{"formula": "CaSi2", "sg": "R-3m", "case": "interstitial Cl next to a vacancy of Si, vacancy on the 6c Si site whose nearest neighbor is Si at 2.38 Å", "xc": "RPBE", "remark": "not checked against measurements", "formation energy relative to that of Cl's most stable site (extreme Ca-rich limit, where a native defect costs no energy) [eV]": 0.00, "formation energy relative to that of Cl's most stable site (extreme Si-rich limit, where a native defect costs no energy) [eV]": 1.15, "formation energy relative to that of Cl's most stable site (chemical potentials midway between their two extremes) [eV]": 0.00}